Computed values

At the r²SCAN level, a neutral vacant niobium site (Va_Nb) in A15 triniobium germanide (at the Nb-rich extreme) shows a formation energy of 1.77 eV.